When the silyl-transfer reaction Ga(CH₃)₃ + SiHCl₃ → Ga(SiCl₃)(CH₃)₂ + CH₄ in the gas phase is calculated with PW6B95-D3(BJ)//ωB97X-D3(BJ) (remark: not checked against measurements), the 298 K reaction enthalpy is -44.5 kJ/mol.
We ran HSE06 on oxygen in an interstitial position in Al₇BN₈ (space group No. 8) (alloy with ordered site occupancies) (remark: a lower state may be missing; the guest may have taken a host atom's site; this method missed its lab check on levels) and found that its zero-phonon energy for electron capture at a centre of charge +1 is 3.28 eV, its relaxation energy for electron capture in charge state +1 is 1.29 eV, its mean phonon energy Eph for capture of an electron by the +1 charge state is 93 meV, its lower bound on the Huang–Rhys factor S for electron capture in charge state +1 is 13.8, its classical electron capture barrier for charge state +1 is 0.77 eV and its photoluminescence peak energy for radiative recombination of a conduction-band electron with the defect in charge state +1 is 1.99 eV.
We ran r²SCAN on an O atom (bonded to 1 In, 1 Ga and 1 Zn; 3.90 Å from the defect) at interstitial H (charge -1; as a hydroxyl; nearest metals Zn at 2.4 Å, Ga at 2.6 Å, In at 2.6 Å, In at 2.7 Å and Ga at 2.9 Å) in reduced-density amorphous InGaZnO₄ (ρ = 5.24 g cm⁻³) (remark: not checked against measurements; a learned potential made the glass; metals trap two of the electrons, and in HSE06 such forms are almost never as stable as charge +1; without the cell's charged background, about 0.2 eV higher per unit of positive charge; with the core hole its sign may differ) and found that its initial-state chemical shift of the O 1s binding energy from its mean in the defect-free film is -0.14 eV and its ΔEB(O 1s, initial state) with respect to the same site in the defect-free cell is 0.22 eV.
We ran rev-vdW-DF2 on the dissociation of adsorbed N₂H₄ into 2 adsorbed NH₂ on Ru(0001) at an acac precoverage of 2.5 nm⁻² (1.59 nm² cell, acac: acetylacetonate) and found that its dTS(N–N) of the breaking bond is 2.04 Å, its magnitude of the imaginary frequency at the transition state in the rigid-slab approximation is 299 cm⁻¹, its net QTAIM charge on the adsorbate in the transition state is -0.03 e and its ΔZPE‡ (forward) is -0.13 eV.
We ran r²SCAN on an In atom (bonded to 6 O; to 5 O without the defect; 3.69 Å from the defect) at interstitial H (charge +1; as a hydroxyl; nearest metals In at 2.6 Å, In at 2.6 Å, Ga at 2.8 Å, In at 2.8 Å and In at 3.2 Å) in a-In-Ga-O (cation ratio In:Ga = 3:1) (remark: such values missed their lab check, which had only other elements; a learned potential made the glass; includes a lasting rearrangement of the glass) and found that its ¹¹⁵In nuclear quadrupole coupling constant (C_Q) is -426 MHz and its quadrupole asymmetry parameter η is 0.61.
We ran ωB97X-D3(BJ) on gaseous SnH3(SiMe3) (name: trihydrido(trimethylsilyl)tin) and found that its net atomic charge of tin in the Hirshfeld scheme is 0.23 e, its charge from Hirshfeld population analysis on each terminal H bound to the central Sn is -0.10 e and its Hirshfeld charge on the trimethylsilyl ligand is 0.07 e.
We ran ωB97X-D3(BJ) on the gas-phase ligand exchange SiCl(CH3)3 + BH3 → SiHCl(CH3)2 + BH2CH3 and found that its distance between the Si and C atoms of the reacting bond in the first reactant is 1.86 Å, its MBO(Si–C) for the reacting bond in the first reactant is 1.15, its Hirshfeld charge q_Si in reactant 1 is 0.39 e, its length of the reacting B–H bond in the second reactant is 1.20 Å, its BO_Mayer(B–H) of the reacting bond in reactant 2 is 0.98 and its Hirshfeld charge of the boron atom in the second reactant is 0.18 e.
When a complex of carbon at the silicon position and copper in an interstitial position in quartz (SiO₂) (space group No. 154) (charge state +2, total spin 1/2, approximate point group C1) is calculated with DD-PBE0 on HSE06 geometries, the sum of C atomic spin populations is 0.00 electrons, the sum of Cu atomic spin populations is 0.83 electrons, the sum of O atomic spin populations is 0.17 electrons and the sum of Si atomic spin populations is 0.00 electrons.
When an O vacancy with added 2 H near the interface of amorphous Al2O3 on amorphous InGaZn4O7 (1.0 Å into the amorphous InGaZn4O7 from interface 1) is calculated with TASK (remark: one site in one model; shallow levels aren't counted; the passivant doesn't stay bonded at the defect), the equilibrium charge state for EF = E_VBM of a-InGaZn₄O₇ is 4 e and the defect charge state with the Fermi level at the conduction band edge of amorphous InGaZn₄O₇ is 0.00 e.
When the gas-phase dissociation Zn(CH2tBu)Cl⁺ → Zn(CH2tBu)⁺ + Cl is calculated with ωB97M-V//ωB97X-D3(BJ) (remark: not checked against measurements), the dissociation energy D_0 is 2.17 eV.
When scission of surface-bound CH₃CH(CH₃)NC(CH₃)(O)NC(CH₃)CH₃ into surface-bound CH₃CH(CH₃)NC(CH₃)O and CH₃C(CH₃)N on Co(0001) is calculated with harmonic transition-state theory on r2SCAN+rVV10//rev-vdW-DF2 (remark: the same calculation in rev-vdW-DF2 missed its lab check on barriers), the log10 of the rate constant of the forward reaction in s⁻¹ at 200 °C is 11.7, the log10 of the rate constant of the forward reaction in s⁻¹ at 300 °C is 11.7, the log10 of the rate constant of the forward reaction in s⁻¹ at 400 °C is 11.7 and the log10 of the reverse reaction rate per site in s⁻¹ at unit coverages and 300 °C is -3.9.
We ran rev-vdW-DF2//r2SCAN+rVV10 on the reaction AsH2C(CH3)3(g) → AsHC(CH3)3* + H* (dissociative adsorption) at neighbouring atoms of two dimers in one row (bare Si and bare Si) on clean Si(001)-2x1 (2.36 nm² supercell) (remark: r2SCAN+rVV10 missed its lab check on barriers; the path was followed in a higher electronic state) and found that its activation barrier relative to the adsorbed state is 0.29 eV, its ETS − E(separated reactants) is -1.02 eV and its reverse barrier height Eb,rev is 1.04 eV.